First-principles data

* C + Pb system (two neutral atoms in free space), most stable electronic state found, E = 0 for the dissociated atoms: scalar-relativistic Hartree-Fock (remark: not checked against measurements) interatomic potential energy U(r) at r = 0.2 Å 7787.5 eV, interatomic potential energy U(r) at r = 0.25 Å 4854.3 eV, interatomic potential energy U(r) at r = 0.3 Å 3185.5 eV, interatomic potential energy U(r) at r = 0.35 Å 2157.6 eV, interatomic potential energy U(r) at r = 0.4 Å 1515.3 eV, interatomic potential energy U(r) at r = 0.45 Å 1098.2 eV
* an isolated pair of neutral Y and Pb atoms, lowest electronic state found, relative to the separate atoms: scalar-relativistic MP2 (remark: not checked against measurements; lacks spin-orbit coupling, which matters here) interatomic potential energy U(r) at r = 1.8 Å 11.96 eV, interatomic potential energy U(r) at r = 2 Å 4.517 eV, interatomic potential energy U(r) at r = 2.2 Å 1.050 eV, interatomic potential energy U(r) at r = 2.4 Å -0.186 eV, interatomic potential energy U(r) at r = 2.6 Å -1.273 eV
* an isolated pair of neutral Li and Hg atoms, lowest electronic state found, relative to the separate atoms: scalar-relativistic LDA (remark: not checked against measurements) interatomic potential energy U(r) at r = 0.9 Å 57.49 eV, interatomic potential energy U(r) at r = 1 Å 37.57 eV, interatomic potential energy U(r) at r = 1.1 Å 24.97 eV, interatomic potential energy U(r) at r = 1.2 Å 16.87 eV, interatomic potential energy U(r) at r = 1.3 Å 11.55 eV, interatomic potential energy U(r) at r = 1.4 Å 7.977 eV
* an isolated pair of neutral Mn and Tc atoms, lowest electronic state found, relative to the separate atoms: scalar-relativistic LDA (remark: not checked against measurements) interatomic potential energy U(r) at r = 0.6 Å 966.7 eV, interatomic potential energy U(r) at r = 0.7 Å 522.1 eV, interatomic potential energy U(r) at r = 0.8 Å 286.9 eV, interatomic potential energy U(r) at r = 0.9 Å 162.6 eV, interatomic potential energy U(r) at r = 1 Å 93.08 eV, interatomic potential energy U(r) at r = 1.1 Å 52.31 eV
* C + W system (two neutral atoms in free space), most stable electronic state found, E = 0 for the dissociated atoms: scalar-relativistic ωB97M-V (remark: not checked against measurements) interatomic potential energy U(r) at r = 0.5 Å 674.5 eV, interatomic potential energy U(r) at r = 0.6 Å 374.6 eV, interatomic potential energy U(r) at r = 0.7 Å 213.7 eV
* Co + Ta system (two neutral atoms in free space), most stable electronic state found, E = 0 for the dissociated atoms: scalar-relativistic PBE0 (remark: not checked against measurements) interatomic potential energy U(r) at r = 0.7 Å 687.9 eV, interatomic potential energy U(r) at r = 0.8 Å 378.9 eV, interatomic potential energy U(r) at r = 0.9 Å 215.3 eV
* Co + Cu system (two neutral atoms in free space), most stable electronic state found, E = 0 for the dissociated atoms: scalar-relativistic Hartree-Fock (remark: not checked against measurements) interatomic potential energy U(r) at r = 0.25 Å 8300.2 eV, interatomic potential energy U(r) at r = 0.3 Å 5373.7 eV, interatomic potential energy U(r) at r = 0.35 Å 3672.7 eV, interatomic potential energy U(r) at r = 0.4 Å 2528.9 eV, interatomic potential energy U(r) at r = 0.45 Å 1726.2 eV, interatomic potential energy U(r) at r = 0.5 Å 1203.8 eV
* Rh + Ba system (two neutral atoms in free space), most stable electronic state found, E = 0 for the dissociated atoms: scalar-relativistic PBE0 (remark: not checked against measurements) interatomic potential energy U(r) at r = 1.4 Å 36.69 eV, interatomic potential energy U(r) at r = 1.5 Å 21.03 eV, interatomic potential energy U(r) at r = 1.6 Å 11.09 eV, interatomic potential energy U(r) at r = 1.8 Å 1.014 eV, interatomic potential energy U(r) at r = 2 Å -2.443 eV, interatomic potential energy U(r) at r = 2.2 Å -3.159 eV
* Mg + Tc system (two neutral atoms in free space), most stable electronic state found, E = 0 for the dissociated atoms: scalar-relativistic MP2 (remark: not checked against measurements) interatomic potential energy U(r) at r = 0.6 Å 564.2 eV, interatomic potential energy U(r) at r = 0.8 Å 218.3 eV, interatomic potential energy U(r) at r = 1 Å 94.69 eV, interatomic potential energy U(r) at r = 1.1 Å 62.16 eV, interatomic potential energy U(r) at r = 1.2 Å 40.46 eV, interatomic potential energy U(r) at r = 1.3 Å 26.78 eV
* V + Cr system (two neutral atoms in free space), most stable electronic state found, E = 0 for the dissociated atoms: scalar-relativistic r²SCAN (remark: not checked against measurements; r2SCAN's free V atom has a configuration that isn't the lowest in CCSD(T)) interatomic potential energy U(r) at r = 1.4 Å 1.649 eV, interatomic potential energy U(r) at r = 1.5 Å 0.236 eV, interatomic potential energy U(r) at r = 1.6 Å -0.628 eV, interatomic potential energy U(r) at r = 1.8 Å -1.051 eV
* Be + Rb system (two neutral atoms in free space), most stable electronic state found, E = 0 for the dissociated atoms: scalar-relativistic Hartree-Fock (remark: not checked against measurements) interatomic potential energy U(r) at r = 0.8 Å 96.94 eV, interatomic potential energy U(r) at r = 0.9 Å 66.77 eV, interatomic potential energy U(r) at r = 1 Å 46.07 eV, interatomic potential energy U(r) at r = 1.1 Å 31.85 eV, interatomic potential energy U(r) at r = 1.2 Å 22.23 eV, interatomic potential energy U(r) at r = 1.3 Å 15.77 eV
* an isolated pair of neutral Ga and Pd atoms, lowest electronic state found, relative to the separate atoms: scalar-relativistic CCSD(T) (remark: not checked against measurements) interatomic potential energy U(r) at r = 0.7 Å 642.5 eV, interatomic potential energy U(r) at r = 0.8 Å 390.4 eV, interatomic potential energy U(r) at r = 0.9 Å 244.9 eV, interatomic potential energy U(r) at r = 1 Å 155.4 eV, interatomic potential energy U(r) at r = 1.1 Å 98.01 eV, interatomic potential energy U(r) at r = 1.2 Å 60.21 eV
* Cu + Zr system (two neutral atoms in free space), most stable electronic state found, E = 0 for the dissociated atoms: scalar-relativistic PBE0 (remark: not checked against measurements) interatomic potential energy U(r) at r = 2 Å -0.394 eV, interatomic potential energy U(r) at r = 2.2 Å -1.405 eV
* an isolated pair of neutral Co and Au atoms, lowest electronic state found, relative to the separate atoms: scalar-relativistic r²SCAN (remark: not checked against measurements) interatomic potential energy U(r) at r = 0.35 Å 7590.2 eV, interatomic potential energy U(r) at r = 0.4 Å 5146.5 eV, interatomic potential energy U(r) at r = 0.45 Å 3616.2 eV, interatomic potential energy U(r) at r = 0.5 Å 2607.5 eV, interatomic potential energy U(r) at r = 0.6 Å 1392.9 eV, interatomic potential energy U(r) at r = 0.7 Å 760.8 eV
* Ar + Rb system (two neutral atoms in free space), most stable electronic state found, E = 0 for the dissociated atoms: scalar-relativistic MP2 (remark: not checked against measurements) interatomic potential energy U(r) at r = 0.9 Å 207.4 eV, interatomic potential energy U(r) at r = 1 Å 141.0 eV, interatomic potential energy U(r) at r = 1.1 Å 97.55 eV, interatomic potential energy U(r) at r = 1.2 Å 69.55 eV, interatomic potential energy U(r) at r = 1.3 Å 50.72 eV, interatomic potential energy U(r) at r = 1.4 Å 37.56 eV
* O + Os system (two neutral atoms in free space), most stable electronic state found, E = 0 for the dissociated atoms: scalar-relativistic ωB97M-V (remark: not checked against measurements; lacks spin-orbit coupling, which matters here) interatomic potential energy U(r) at r = 1.4 Å -2.581 eV, interatomic potential energy U(r) at r = 1.5 Å -4.246 eV